Calculated properties

HSE run on Pb₅SnS₅Se (space group P3m1, #156), (0001) plane strained biaxially by +3.6% finished: calculated E_g = 0.3 eV
HSE run on Rb₃ScCl₆ (space group R3̄, #148) finished: calculated E_g = 5.8 eV
r²SCAN run on HfTi₃N₄ (space group Pmm2, #25) finished: calculated E_g = 0.0 eV
HSE run on Mg₄IrPdGe₂ (space group P6̄m2, #187) finished: calculated E_g = 0.0 eV
DSH+SOC run on KGeTaO5 (space group C2/c) finished: calculated E_g = 6.5 eV
r²SCAN run on ramsdellite-type TiO₂, (100) plane strained biaxially by +2.4% finished: calculated E_g = 2.9 eV [expt.: TiO2 (TiO2(B)): band gap 3.0 eV (n-type)]
WC run on Au2SnCuIn2 (space group P-4m2) finished: calculated E_g = 0.0 eV
LAK run on AlB3N3P (space group R3m) finished: calculated E_g = 0.0 eV
r2SCAN+D3(BJ) run on Mg₆ZnAl (space group Pm3̄, #200) finished: calculated E_g = 0.0 eV
HSE run on ScZr2Si (space group I-4m2) finished: calculated E_g = 0.0 eV
B3PW91 run on Cs₂SiCl₆ (space group Fm3̄m, #225) finished: calculated E_g = 5.2 eV
evGW0@r2SCAN run on MgZn₂S₃ (space group I4̄m2, #119) finished: calculated E_g = 4.2 eV